First-principles data

Within TASK, B20 nickel monosilicide (P2$_1$3, no. 198) (-1.2% uniaxial strain along [111]) is found to have a N(E) within ~0.2 eV of E$_F$ of 0.285 states/eV per atom. Within LAK, tetragonal ScAu$_4$ (I4/m, no. 87) (+1.6% uniaxial strain along [110]) is found to have a N(E) within ~0.2 eV of E$_F$ of 0.278 states/eV per atom. trigonal Ir$_2$Al$_2$Ge (P$\bar{3}$m1, no. 164) was studied in HSE06 hybrid DFT, where its N(E) within ~0.2 eV of E$_F$ equals 0.304 states/eV per atom, its polycrystalline shear modulus in the Voigt-Reuss-Hill approximation equals 84.86 GPa, its modulus of elasticity (Hill average) equals 223.2 GPa, its second-order elastic constant C$_{11}$ equals 309.2 GPa, its second-order elastic constant C$_{12}$ equals 155.7 GPa and its second-order elastic constant C$_{13}$ equals 139.2 GPa. Within WC, orthorhombic Ti$_3$W (Immm, no. 71) is found to have a N(E) within ~0.2 eV of E$_F$ of 1.386 states/eV per atom and an average Fermi velocity of 2.652 10⁵ m/s. tetragonal KS$_8$ (I$\bar{4}$m2, no. 119) was studied in HSE06 hybrid DFT, where its N(E) within ~0.2 eV of E$_F$ equals 0.422 states/eV per atom. Within r2SCAN meta-GGA, tetragonal La$_3$Zn$_2$Ga (P4/mmm, no. 123) (-0.75% biaxial strain in the (100) plane) is found to have a N(E) within ~0.2 eV of E$_F$ of 1.030 states/eV per atom, a strain-induced change in total energy of 0.610 meV per atom and a mean in-plane normal stress in the tension-positive convention of -0.489 GPa. Within optB88-vdW, hexagonal ReRh$_3$ (P6$_3$/mmc, no. 194) is found to have a N(E) within ~0.2 eV of E$_F$ of 1.133 states/eV per atom. monoclinic ordered SrZnInAl$_{1.5}$Ga$_{0.5}$ (C2, no. 5) (on the lattice of Sr2Zn2In2Cd3Ga) was studied in GGA-PBEsol, where its N(E) within ~0.2 eV of E$_F$ equals 0.332 states/eV per atom. cubic Ni$_3$SnN (Pm$\bar{3}$m, no. 221) was studied in BLYP, where its N(E) within ~0.2 eV of E$_F$ equals 0.878 states/eV per atom. Within OFR2, trigonal Ge$_4$SnC$_3$ (P3m1, no. 156) is found to have a N(E) within ~0.2 eV of E$_F$ of 0.197 states/eV per atom. hexagonal Ti$_2$Se (P6$_3$/mmc, no. 194) was studied in GGA-PBEsol, where its N(E) within ~0.2 eV of E$_F$ equals 0.601 states/eV per atom. Within HSE06 hybrid DFT, orthorhombic ordered MoSi$_{0.5}$Ge$_{1.5}$ (Amm2, no. 38) is found to have a N(E) within ~0.2 eV of E$_F$ of 0.057 states/eV per atom, a polycrystalline shear modulus in the Voigt-Reuss-Hill approximation of 172.4 GPa, a modulus of elasticity (Hill average) of 400.8 GPa, a VRH Poisson's ratio of 0.162, a polycrystalline longitudinal sound velocity of 7.136 km/s and a speed of sound (shear waves, polycrystal) of 4.532 km/s. L12 PtNi3 (Pm-3m) (+2% biaxial strain in the (110) plane) was studied in DFT-LDA, where its N(E) within ~0.2 eV of E$_F$ equals 1.784 states/eV per atom, its average Fermi velocity equals 2.352 10⁵ m/s, its near-E$_F$ spin polarization equals -50.88 %, its highest spin magnetic moment among all atomic sites equals 0.583 Bohr magnetons, its strain-induced change in total energy equals 12.43 meV per atom and its mean in-plane normal stress in the tension-positive convention equals 8.671 GPa. Within DFT-LDA, orthorhombic LaScNi$_2$ (Amm2, no. 38) is found to have a N(E) within ~0.2 eV of E$_F$ of 0.754 states/eV per atom and an average Fermi velocity of 3.348 10⁵ m/s. rhombohedral Sb (R-3m) (-1.5% biaxial strain in the (10-10) plane) was studied in WC, where its N(E) within ~0.2 eV of E$_F$ equals 0.069 states/eV per atom. Hf2ZrVN4 (Pmm2) (on the lattice of Hf2ZrTaN4) was studied in BLYP, where its N(E) within ~0.2 eV of E$_F$ equals 0.484 states/eV per atom.